Calculated properties

Compound	Symmetry	Case	Method	Remark	Result
Si$_{36}$F$_8$O$_{68}$ model of FSG (SiOF) containing 7 atom % F	-	reaction Si-O + HBr → Si-Br + H-O of one molecule with one Si-O bond, for a single 1.62 Å bond selected for its low transition-state energy, attacked Si coordinated by 1 F and 3 O, leaving O by 2 Si, Si–O–Si angle 122°	r²SCAN+rVV10	the glass is a bond-switching model; rough, as the saddle's unstable mode wasn't resolved; the attacked bond doesn't fully break	zero-point correction to the transition-state energy (relative to the free gas and the empty glass) 0.06 eV
Co	No. 225	freestanding 1.1-nm-thick (110)-oriented thin film, conduction along [001] at 300 K, 9 atomic planes thick	r²SCAN on rescaled PBEsol geometries	not checked against measurements; a lower magnetic state may have been missed	ballistic conductance per width 16.7 G₀/nm; ballistic conductance per cross-sectional area 1.16 ×10¹⁵ S/m²; ratio to the bulk's ballistic conductance per area 0.920; ratio to the bulk's conductivity (at the same constant relaxation time) 0.751; share of the ballistic conductance in the majority spin channel 42 %
gas-phase ligand exchange Ir(acac)(cod) + AlCl3 → Ir(cod)Cl + Al(acac)Cl2	-	acac: acetylacetonate, cod: 1,5-cyclooctadiene	PBE0-D3(BJ)//ωB97X-D3(BJ)	not checked against measurements; a lower saddle may exist	transition-state enthalpy at 298 K (relative to the separated reactants, singlet path, step 1 of 2) -17.1 kJ/mol
Hf$_{0.5}$Zr$_{0.5}$O$_2$:Ho (Pca2₁, 18.8% cation-site substitution, 4.69% of O sites vacant for charge balance)	-	fully relaxed Hf$_{13}$Zr$_{13}$Ho$_6$O$_{61}$ supercell, one special quasi-random structure	r²SCAN+rVV10	the polar phase is strongly distorted; a more distorted form of the stress-free polar phase is lower	mean Bader charge of Ho 2.20 e; mean Bader charge of Hf 2.72 e; mean Bader charge of Zr 2.68 e; mean Bader charge of O -1.37 e
reactant complex of the gas-phase abstraction Al(CH3CH(CH3)O)(CH3)2 + F → Al(CH3CH(CH3)O)(CH2)(CH3) + HF	-	calculated as a doublet	PW6B95-D3(BJ)//ωB97X-D3(BJ)	not checked against measurements	enthalpy at 298 K relative to the separated reactants -349.4 kJ/mol
Ti	No. 194	helium interstitial at the I$_2$ intrinsic stacking fault on the (0001) plane	PBEsol on r²SCAN geometries	not checked against measurements	segregation energy (on the lowest site in the fault, negative if bound) -0.428 eV
alpha-quartz GeO$_2$	No. 152	Zn$_{i}$, in the lowest-energy configuration along its migration path	PBEsol	a rival form or path lies close; not checked against measurements	lowest principal value of the elastic dipole (positive if it expands the crystal) (charge +2, Fermi level at the valence band top) 0.6 eV; middle principal value of the elastic dipole (positive if it expands the crystal) (charge +2, Fermi level at the valence band top) 2.7 eV; highest principal value of the elastic dipole (positive if it expands the crystal) (charge +2, Fermi level at the valence band top) 3.3 eV
RuAl	No. 221	I$_{i}$ migration, lowest-energy state has I occupying an Al site with that Al displaced, partial pressures of HI and H$_2$ both 1 bar, assuming dilute solution and no compound	r²SCAN + harmonic transition-state theory	not checked against measurements; the lowest interstitial has a host atom off its site, which may take a high barrier to reach; the small cell strains the interstitial, raising its energy; the small cell strains the saddle, raising its energy; reaching this path from the most stable site may cost more	log10 of the permeability in atoms/(m s) (100 °C) -119.2; log10 of the permeability in atoms/(m s) (400 °C) -58.5; log10 of the permeability in atoms/(m s) (800 °C) -30.2
a-InGaZnO (In:Ga:Zn = 1:4:1)	-	metal atom (of those within 4 Å) whose 1s level changes most at interstitial H (charge +1)	HSE06 ΔSCF on r²SCAN geometries	not checked against measurements; a learned potential made the glass; without the cell's charged background, about 0.2 eV higher per unit of positive charge; some sites include a lasting rearrangement of the glass	core-level Zn 2p binding-energy shift (relative to its element's mean in the defect-free film, lowest of 5 sites where that is Zn) -0.27 eV; core-level Zn 2p binding-energy shift (relative to its element's mean in the defect-free film, highest of 5 sites where that is Zn) 0.99 eV
interstitial O near SiO$_2$ on Si-strained Si$_{0.5}$Ge$_{0.5}$(001)	-	0.9 Å into Si$_{0.5}$Ge$_{0.5}$ from interface 2, Si coordination 2 (charge 0) and 2 (charge -2)	HSE06	one site in one model; one charge is only metastable; the defect moves or rebonds away from this site; its depth differs with its charge; this method missed its lab check; includes rebonding	mass-weighted displacement ΔQ between the charge states (0/-2) 20.4 amu^½ Å
a-InGaO (In:Ga = 1:5)	-	Ga atom (bonded to 5 O; to 4 O without the defect; 2.87 Å from the defect) at interstitial H (charge +1; as a hydroxyl; nearest metals Ga at 2.3 Å, Ga at 2.5 Å, Ga at 2.6 Å, Ga at 2.7 Å and Ga at 2.9 Å)	r2SCAN	such values missed their lab check; a learned potential made the glass	quadrupole coupling C_Q of ⁷¹Ga -17.3 MHz; field-gradient asymmetry η 0.56
a 6-atom Mg cluster on bare rutile TiO2(110)	-	unreacted with the surface	HSE06+D3(BJ)//r²SCAN+rVV10	the same calculation in r2SCAN+rVV10 missed its lab check; a larger cell may hold a lower, longer shape; rests on an intact structure that is metastable against reacting with the surface; the program warned about an electronic state; depends on the slab's thickness	energy of the heaped or upright form less the flat-lying form -0.06 eV
gaseous Al(OMe)3	-	name: trimethoxoaluminium	binary-encounter-Bethe (BEB) theory on G0W0 levels//ωB97X-D3(BJ)	not checked against measurements	electron energy at the peak of the ionization cross section 81 eV
surface step cyclo-CCH$_2$CH$_2$CHCHCH$_2$CH$_2$CH* → cyclo-CCH$_2$CHCHCHCH$_2$CH$_2$CH* + H* on θ-CuAl$_2$(101) (Al/Cu termination)	-	-	r²SCAN+rVV10//rev-vdW-DF2	not checked against measurements	reaction energy (each species adsorbed separately) -0.17 eV
InGaZnO$_4$ with an amorphous structure	-	reaction Ga-O + HCl → Ga-Cl + H-O of one molecule with one Ga-O bond, at one 1.87 Å bond of the attacked GaO5 unit, selected for low transition-state energy, the leaving O bound to 2 Ga and 1 Zn at 115° and 123° from the bond	r²SCAN+rVV10	a learned potential made the glass; other bonds change too; the molecule falls apart with no barrier; the attacked bond doesn't fully break; includes a lasting rearrangement of the glass	zero-point correction to the reaction energy (from the free gas and the empty glass) 0.12 eV
adsorbed SiH$_2$CH$_3$ on the Si-terminated tetragonal-phase MoSi$_2$(112) slab with a preadsorbed CH$_3$ coverage of 6.5 nm⁻²	-	slab area 1.24 × 10⁻¹⁴ cm² per cell	r²SCAN+rVV10//rev-vdW-DF2	the same calculation in rev-vdW-DF2 missed its lab check on clean surfaces; the surface itself rearranges; the layer has a lower arrangement that the search missed; may include a further rebuilding of the surface	formation energy (against CH4(g), SiH4(g) and H2(g)) -0.06 eV; change in adsorption energy from the clean surface (positive if weaker) 0.61 eV
second intermediate in the aqueous cleavage of the Si-Sn bond of SiH$_2$(OH)-SnH$_3$ (a cluster model of SiGeSn) by F⁻	-	3 further explicit waters, etchant at 1 mol/L, associative path; at this point: with the bond broken and a new group on the center	ωB97M-V/SMD//B3LYP-D4	-	intrinsic atomic orbital charge on the central Si 1.43 e; intrinsic atomic orbital charge on the leaving Sn -0.15 e; Si-F Wiberg bond order (new bond) 0.59
wurtzite AlN	P63mc	B on Al's site next to Y on Al's site, charge +1, spin 1/2, about Cs symmetry, nucleus: N with 3 Al at 1.91 to 1.94 Å and 1 Y at 2.96 Å, with the most spin	HSE06	-	principal ¹⁴N hyperfine value (smallest in size) -11.4 MHz; principal ¹⁴N hyperfine value (middle in size) -11.7 MHz; principal ¹⁴N hyperfine value (largest in size) 98.9 MHz; core-polarization part of the isotropic ¹⁴N hyperfine coupling -36.7 MHz
the reaction HCOOH* → HCOO* + H* on Rh(211) precovered with 1.7 (MeCp) per nm²	-	1.78 nm² cell	harmonic transition-state theory on r²SCAN+rVV10//rev-vdW-DF2	the same calculation in rev-vdW-DF2 missed its lab check on clean surfaces' barriers; the layer has a lower arrangement that the search missed; any barrier to entering the layer is left out; the slab's lower magnetic state isn't used	log10 of the reaction probability per collision from the gas (300 °C, if the layer doesn't block it) 0.0
gas-phase dissociative ionization e⁻ + Cu(acac)(NMe3) → Cu(acac)⁺ + NMe3 + 2 e⁻	-	acac: acetylacetonato	ωB97M-V//ωB97X-D3(BJ)	not checked against measurements; the double hybrid and the other functionals disagree	thermochemical threshold energy at 0 K 9.00 eV
splitting of Ge(OH)$_3$-OSiH$_3$ (model cluster for the oxide of SiGe) at its Ge–O bond with OH⁻ as the etchant in aqueous medium	-	microsolvated by 6 extra waters, 1 mol/L etchant, associative route	LC-ωPBE-D3(BJ)/SMD//B3LYP-D4	this method missed its lab check; in ωB97M-V/SMD it lies below a neighboring minimum, so is no barrier from that side	Gibbs energy of the second transition state relative to the separated reactants (H transfer, 25 °C) 10.3 kJ/mol
H loss from adsorbed AlH(CH$_3$)$_2$ to give Al(CH$_3$)$_2$* and H* on Al/Ir-terminated IrAl(110) with 3.9 atoms/nm² of predeposited Al	-	slab area 1.02 × 10⁻¹⁴ cm² per cell	harmonic transition-state theory on rev-vdW-DF2	this method missed its lab check on clean surfaces' barriers; no saddle was found on the path	log10 of the backward rate constant in s⁻¹ (300 °C, per site at unit coverages) 3.9; log10 of the reaction probability per collision from the gas (300 °C) 0.0
aqueous cleavage of the Si-C bond of SiF3-C≡CH (a cluster model of a low-k film, as made or after a plasma) by acid hydrolysis with H3O⁺	-	microsolvated by 3 extra waters, 1 mol/L etchant, associative route	PBE0-D3(BJ)/SMD//B3LYP-D4	this method missed its lab check; probably too high, as the hydronium must stay beside the bond	Gibbs energy barrier at 25 °C (largest rise from the reactants or any minimum reached first) 117.8 kJ/mol; log10 of the Eyring rate per bond in s⁻¹ (25 °C, 1 mol/L of etchant) -7.8
GaAs	-	(O$_{As}$–Si$_{As}$) defect complex, defect charge -1, electron spin 1/2, point symmetry ~C1	PBEsol on HSE06 geometries	this charge is never the stable one	net spin on all the As atoms 0.34 electrons; net spin on all the Ga atoms 0.57 electrons; net spin on all the O atoms 0.08 electrons; net spin on all the Si atoms 0.01 electrons
NH$_3$* + I* → NH$_2$* + HI* reaction on η2-phase CuAl(001) (Al/Cu-terminated, b < c < a)	-	-	RPBE//rev-vdW-DF2	not checked against measurements	reaction energy (each species adsorbed separately) 1.44 eV
alpha-quartz SiO$_2$	-	(Ga$_{Si}$–S$_{O}$) defect complex, charge 0, spin 1/2, about C1 symmetry, nucleus: O with 1 Si at 1.59 Å and 1 Ga at 1.79 Å, 2.89 Å from the atom with the most spin	r²SCAN on HSE06 geometries	-	quadrupole coupling eQVzz/h of ¹⁷O -4.23 MHz; net spin on the atom (in its Voronoi cell) 0.066 electrons
Ce-doped rutile GeO$_2$ (P42/mnm) with 4.17% of the Ge sites substituted (1.5×10²¹ cm⁻³)	-	neutral dopant array, unrelaxed cell (undoped r2SCAN lattice), site symmetry mmm, SOC off	LAK on r²SCAN geometries	not checked against measurements; another form is close in energy, and other methods may prefer it	calculated mean energy of the lowest impurity band in the gap (above the valence band edge) 2.68 eV; calculated bottom of the lowest impurity band in the gap (above the valence band edge) 2.68 eV; calculated top of the lowest impurity band in the gap (above the valence band edge) 2.68 eV; filling of the lowest impurity band in the gap 0.0 %; share on Ce of the lowest impurity band in the gap 99 %; share on Ce's neighbors of the lowest impurity band in the gap 0.0 %
isolated Co adatom on Al(111) with 25% Ta in the top layer	-	-	r²SCAN+rVV10	this method missed its lab check on metal adatoms; the adatom is metastable, as it's lower once it enters or rearranges the surface; functionals disagree on its spin; the added element's arrangement is assumed	adsorption energy from the free atom (negative if bound) -3.230 eV
gaseous InCl2(NMe2)	-	name: dichloro(dimethylamido)indium	binary-encounter-Bethe (BEB) theory on Hartree-Fock orbitals with an ωB97M-V threshold	this method missed its lab check	peak total electron-impact ionization cross section 17.2 Å²
Si-site vacancy in the interface region of SiO$_2$ on a 4H-SiC(1$\bar{1}$00) substrate	-	interface 2, 5.6 Å deep in SiC (4H polytype), site with C coordination number 4	r2SCAN	one site in one model; the defect moves or rebonds away from this site; the same calculation in HSE06 missed its lab check	transition level above valence band of 4H-SiC (+2/+1) 0.90 eV; transition level above valence band of 4H-SiC (+1/-1) 1.43 eV
a 2-atom Mg cluster on bare MgO(100)	-	lowest form found, unreacted with the surface	r²SCAN+rVV10	this method missed its lab check	binding energy per atom against isolated adatoms (positive if bound) 0.03 eV; energy to detach one atom as an isolated adatom 0.05 eV; energy per atom relative to the bulk metal 1.24 eV; binding energy per atom against free atoms (positive if bound) 0.58 eV
alpha-Al$_2$O$_3$	-	(Si$_{Al}$–Zr$_{Al}$) defect complex, defect charge +1, electron spin 1/2, point symmetry ~C1	HSE06	this charge is never the stable one	net spin on all the Al atoms 0.04 electrons; net spin on all the O atoms 0.26 electrons; net spin on all the Si atoms 0.01 electrons; net spin on all the Zr atoms 0.69 electrons